DFT results

Formula, Case, Theory, Remark, ⁷¹Ga quadrupole coupling constant (C_Q) [MHz]
low-density amorphous InGaZnO4 (4.75 g/cm³), "Ga atom (bonded to 4 O at 1.80 to 1.85 Å), pristine, quenched model 3", r²SCAN with semicore states, such values missed their lab check; a learned potential made the glass, 16.5